First-principles data

* interstitial La in amorphous Ir$_{45}$Ta$_{55}$, relaxed from the largest voids, mean over sites: DFT-r2SCAN (remark: a learned potential made the glass) QTAIM charge of La at the equilibrium position 1.08 e, atomic volume of La at its relaxed site from Bader analysis 18.5 Å³, μ(La) at the equilibrium site 0 μB, nearest-neighbor distance of La in the relaxed structure 2.77 Å
* an extra La atom in amorphous Ni60Nb40, relaxed from the largest voids, mean over sites: DFT-r2SCAN (remark: a learned potential made the glass) q$_{Bader}$(La) at the lowest-barrier saddle point 0.94 e, La Bader volume in the transition state for the lowest-barrier migration hop 19.0 Å³, μ(La) at the saddle point, lowest-barrier hop 0 μB, minimum La–neighbour separation at the saddle point of the most facile hop 2.47 Å
* ruthenium monosilicide in No. 221, vacancy-mediated migration of lanthanum, on Ru's site, paired with a vacancy of Ru: DFT-r2SCAN Bader charge of La in the lowest-energy configuration 0.82 e, local magnetic moment on La in the most stable configuration 0 μB, ΔV$_{rel}$ (ground state) 15.8 Å³, closest La-Si contact in the lowest-energy structure 2.57 Å, closest La-Ru contact in the lowest-energy structure 3.09 Å
* an extra La atom in amorphous HfSiO4, charge +3, mean over cells' lowest sites: DFT-r2SCAN (remark: a learned potential made the glass) net atomic charge of La from Bader analysis 2.29 e, total magnetization 0.0 μB